Calculated properties

| compound | case | method | remark | Gibbs free energy increase at 25 °C between the two points that define the ωB97M-V barrier [kJ mol⁻¹] |
|---|---|---|---|---|
| aqueous-phase scission of the silicon–germanium bond in SiH$_{2}$(GeH$_{3}$)-GeH$_{3}$ (a molecular model for SiGe) by the HF$_{2}$⁻ ion | no extra explicit waters, [etchant] = 1 mol/L, by an associative mechanism | B3LYP-D4/C-PCM | this method missed its lab check; with so few waters the barrier may be far off; ωB97M-V's barriers for Ge and SiGe are far above those from measured etch rates | 91.1 |
| the aqueous cleavage of the Si-O bond of Si(CH3)(OH)2-OH (a cluster model of a low-k organosilicate) by acid hydrolysis with H3O⁺ | 3 further explicit waters, etchant at 1 mol/L, associative path | B3LYP-D4/C-PCM | this method missed its lab check; probably too high, as the hydronium must stay beside the bond | 88.4 |
| indium–oxygen bond rupture by H$_{2}$O$_{2}$ in water, with the oxygen–oxygen bond preserved, for the In(OH)$_{2}$(H$_{2}$O)–OSi(OH)$_{3}$ cluster representing indium silicate | 3 extra explicit H2O, [etchant] = 1 M, incoming ligand coordinates to the metal first | B3LYP-D4/C-PCM | this method missed its lab check; a structure keeps a stray imaginary mode; the metal has fewer neighbors than in many solids, so may react far more easily than its film; the metal may hold too few waters; ωB97M-V's barriers on metals are below measured ones; forms with a further bridge, which can be much lower, were left out | 36.8 |
| aqueous cleavage of the Si-Si bond of SiH2(NH2)-SiH3 (a cluster model of silicon-rich nitride) by water | extra explicit H2O: 3, medium: pure water, mechanism: associative | B3LYP-D4/C-PCM | this method missed its lab check | 68.3 |
| the aqueous cleavage of the Si-O bond of Si(CH3)F2-OSiH3 (a cluster model of a low-k organosilicate) by water (helped by H3PO4) | 3 further explicit waters, etchant at 1 mol/L, associative path | B3LYP-D4/C-PCM | this method missed its lab check | 64.3 |
| aqueous cleavage of the Si-O bond of Si(C(CH3)3)(OH)2-OSiH3 (a cluster model of a low-k film or a silane's monolayer) by water (helped by H3PO4) | with 3 extra explicit water molecules and 1 M etchant, via an associative route | B3LYP-D4/C-PCM | this method missed its lab check | 117.4 |
| reaction SiF$_{3}$-OHf(OH)$_{3}$ + OH⁻ (aqueous Si–O cleavage, Hf silicate cluster model) | with 3 extra explicit water molecules and 1 M etchant, via an associative route | B3LYP-D4/C-PCM | this method missed its lab check; the metal has fewer neighbors than in many solids, so may react far more easily than its film; the metal may hold too few waters; forms with a further bridge, which can be much lower, were left out | 44.0 |
| cleavage of the Sn–O bond between Sn(OH)$_{3}$ and OGa(OH)$_{2}$(H$_{2}$O) by HF$_{2}$⁻ in aqueous solution (cluster model, In/Ga/Zn/Sn oxide such as IGZO or ITO) | 3 extra explicit H2O, [etchant] = 1 M, incoming ligand coordinates to the metal first | B3LYP-D4/C-PCM | this method missed its lab check; the metal has fewer neighbors than in many solids, so may react far more easily than its film; the metal may hold too few waters; ωB97M-V's barriers on metals are below measured ones; forms with a further bridge, which can be much lower, were left out | 35.5 |
| the aqueous cleavage of the Si-N bond of SiF3-NHSiH3 (a cluster model of silicon nitride) by OH⁻ | 6 further explicit waters, etchant at 1 mol/L, associative path | B3LYP-D4/C-PCM | this method missed its lab check; ωB97M-V's Si-N barriers are far below those from measured etch rates | 63.3 |
| wet chemical oxidation of the Si-Ge bond in SiGe (cluster model SiH(GeH$_{3}$)(OH)-GeH$_{3}$) by ClO⁻ in water | 3 additional explicit water molecules, 1 M etchant, single-step oxidation | B3LYP-D4/C-PCM | this method missed its lab check; only the oxidant's O transfer was searched, and its Cl transfer may be much faster; ωB97M-V's barriers for Ge and SiGe are far above those from measured etch rates | 49.8 |
| NH$_{3}$-assisted hydrolysis of the Si–Ge bond in the SiGe cluster model SiH$_{3}$-GeH$_{3}$ in aqueous solution | 3 extra explicit H2O, [etchant] = 1 M, direct route, no adduct | B3LYP-D4/C-PCM | this method missed its lab check; ωB97M-V's barriers for Ge and SiGe are far above those from measured etch rates | 83.8 |
| aqueous reaction in which Cl$_{2}$ oxidizes the germanium cluster model GeH(GeH$_{3}$)$_{2}$-H at its Ge–H bond | 3 additional explicit water molecules, 1 M etchant, single-step oxidation | B3LYP-D4/C-PCM | this method missed its lab check; rough, as its top isn't a saddle; ωB97M-V's barriers for Ge and SiGe are far above those from measured etch rates | 34.2 |
| Si-C bond rupture in the Si(OH)$_{3}$-CF$_{3}$ model cluster by HF(aq), representing a pristine or plasma-processed low-k film | with 3 extra explicit water molecules and 1 M etchant, via an associative route | B3LYP-D4/C-PCM | this method missed its lab check | 77.2 |
| wet chemical oxidation of the Si-Ge bond in SiGe (cluster model SiH(GeH$_{3}$)$_{2}$-GeH$_{3}$) by ClO⁻ in water | 3 extra explicit H2O, [etchant] = 1 M, multistep oxidation pathway | B3LYP-D4/C-PCM | this method missed its lab check; only the oxidant's O transfer was searched, and its Cl transfer may be much faster; ωB97M-V's barriers for Ge and SiGe are far above those from measured etch rates | 59.7 |
| Si nitride Si-N bond cleavage by OH⁻ (Si(OH)$_{3}$-NHSiH$_{3}$ cluster, aqueous phase) | with 4 extra explicit water molecules and 1 M etchant, via an associative route | B3LYP-D4/C-PCM | this method missed its lab check; ωB97M-V's Si-N barriers are far below those from measured etch rates | 81.0 |
| HF-induced splitting of GeH(SiH$_{3}$)(OH)-SiH$_{3}$ (SiGe model cluster) at its Ge–Si bond with H$_{3}$O⁺ as co-reactant under aqueous conditions | 3 additional explicit water molecules, 1 M preassociated etchant, direct pathway without adduct formation | B3LYP-D4/C-PCM | this method missed its lab check; ωB97M-V's barriers for Ge and SiGe are far above those from measured etch rates | 160.5 |
| H$_{3}$PO$_{4}$-induced splitting of Si(CH$_{3}$)$_{3}$-NHSiH$_{3}$ (SiCN model cluster) at its Si–N bond with H$_{3}$O⁺ as co-reactant under aqueous conditions | 3 additional explicit water molecules, 1 M preassociated etchant, direct pathway without adduct formation | B3LYP-D4/C-PCM | this method missed its lab check; ωB97M-V's Si-N barriers are far below those from measured etch rates | 49.1 |
| aqueous-phase scission of the silicon–germanium bond in Si(GeH$_{3}$)(SiH$_{3}$)(OH)-GeH$_{3}$ (a molecular model for SiGe) by the OH⁻ ion | with 3 extra explicit water molecules and 1 M etchant, via an associative route | B3LYP-D4/C-PCM | this method missed its lab check; ωB97M-V's barriers for Ge and SiGe are far above those from measured etch rates | 70.2 |
| HF$_{2}$⁻-induced Si–N bond scission at the SiF$_{2}$-NH unit of the silicon nitride model ring SiF$_{2}$NH(SiH$_{2}$NH) in water | with 3 extra explicit water molecules and 1 M etchant, via an associative route | B3LYP-D4/C-PCM | this method missed its lab check; rough, as its top isn't a saddle; ωB97M-V's Si-N barriers are far below those from measured etch rates | 26.9 |
| H$_{3}$PO$_{4}$-induced splitting of Cd(OH)(H$_{2}$O)$_{2}$-SH (CdS model cluster) at its Cd–S bond under aqueous conditions | 3 extra explicit H2O, [etchant] = 1 M, direct route, no adduct | B3LYP-D4/C-PCM | this method missed its lab check; the metal has fewer neighbors than in many solids, so may react far more easily than its film; the metal may hold too few waters; ωB97M-V's barriers on metals are below measured ones | 63.3 |
| the aqueous cleavage of the Si-O bond of Si(OSiH3)(OH)2-OSiH3 (a cluster model of SiO2) by acid hydrolysis with H3O⁺ | 2 further explicit waters, etchant at 1 mol/L, associative path | B3LYP-D4/C-PCM | this method missed its lab check; probably too high, as the hydronium must stay beside the bond | 91.8 |
| wet-etch step in which aqueous H$_{2}$O$_{2}$ breaks the Sn-O bond of the SnO$_{2}$ cluster model Sn(OH)F$_{2}$-OSn(OH)$_{3}$ while keeping its own O-O bond | 3 extra explicit H2O, [etchant] = 1 M, incoming ligand coordinates to the metal first | B3LYP-D4/C-PCM | this method missed its lab check; rough, as its top isn't a saddle; the metal has fewer neighbors than in many solids, so may react far more easily than its film; the metal may hold too few waters; ωB97M-V's barriers on metals are below measured ones; forms with a further bridge, which can be much lower, were left out | 56.7 |
| the aqueous cleavage of the Si-Si bond of Si(SiH3)2(OH)-SiH3 (a cluster model of silicon) by NH3 | 3 further explicit waters, etchant at 1 mol/L, associative path | B3LYP-D4/C-PCM | this method missed its lab check; rough, as its top isn't a saddle | 123.2 |
| Ge–Ge bond scission by OH⁻ in water for the germanium model cluster Ge(OH)$_{2}$F–GeH$_{3}$ | with 3 extra explicit water molecules and 1 M etchant, via an associative route | B3LYP-D4/C-PCM | this method missed its lab check; ωB97M-V's barriers for Ge and SiGe are far above those from measured etch rates | 107.0 |
| aqueous reaction of H$_{3}$PO$_{4}$ with SiF$_{3}$–N(SiH$_{3}$)$_{2}$ (a molecular model of silicon nitride) to cleave the Si–N linkage | with 6 extra explicit water molecules and 1 M etchant, via an associative route | B3LYP-D4/C-PCM | this method missed its lab check; ωB97M-V's Si-N barriers are far below those from measured etch rates | 30.7 |
| the aqueous cleavage of the Zr-N bond of ZrF3-NH2 (a cluster model of the oxidised surface of a nitride of Zr) by HCl | 3 further explicit waters, etchant at 1 mol/L, its parts already together, a path on which the metal first binds the new group | B3LYP-D4/C-PCM | this method missed its lab check; the metal has fewer neighbors than in many solids, so may react far more easily than its film; the metal may hold too few waters; ωB97M-V's barriers on metals are below measured ones | 41.8 |
| aqueous cleavage of the Si-C bond of Si(OH)$_{3}$-C$_{6}$H$_{5}$ (a cluster model of a low-k film, as made or after a plasma) by water | microsolvated by 3 additional waters, in pure water, direct adduct-free channel | B3LYP-D4/C-PCM | this method missed its lab check | 178.6 |
| the aqueous cleavage of the Si-O bond of Si(NH2)2(OH)-OSiH3 (a cluster model of silicon oxynitride) by H3PO4 with H3O⁺ | 3 further explicit waters, etchant at 1 mol/L, its parts already together, associative path | B3LYP-D4/C-PCM | this method missed its lab check; probably overstates the barrier, as another protonated group would leave first | 59.0 |
| the aqueous cleavage of the In-N bond of In(OH)F(H2O)-NHIn(OH)2(H2O) (a cluster model of InN) by H3PO4 | 3 further explicit waters, etchant at 1 mol/L, a path on which the metal first binds the new group | B3LYP-D4/C-PCM | this method missed its lab check; the metal has fewer neighbors than in many solids, so may react far more easily than its film; the metal may hold too few waters; ωB97M-V's barriers on metals are below measured ones; forms with a further bridge, which can be much lower, were left out | 78.0 |
| aqueous-phase scission of the silicon–germanium bond in SiH$_{2}$(OH)-Ge(SiH$_{3}$)$_{3}$ (a molecular model for SiGe) by the HF$_{2}$⁻ ion | with 3 extra explicit water molecules and 1 M etchant, via an associative route | B3LYP-D4/C-PCM | this method missed its lab check; rough, as its top isn't a saddle; ωB97M-V's barriers for Ge and SiGe are far above those from measured etch rates | 57.7 |
| the aqueous cleavage of the Si-Si bond of Si(SiH3)(OH)2-SiH3 (a cluster model of silicon) by OH⁻ | no further explicit waters, etchant at 1 mol/L, associative path | B3LYP-D4/C-PCM | this method missed its lab check; with so few waters the barrier may be far off | 66.6 |
| germanium–oxygen bond rupture by H$_{2}$O$_{2}$ in water, with the oxygen–oxygen bond preserved, for the GeF$_{3}$–OSi(OH)$_{3}$ cluster representing germanium silicate | with 3 extra explicit water molecules and 1 M etchant, via an associative route | B3LYP-D4/C-PCM | this method missed its lab check; counts from a minimum that may not be reached | 42.2 |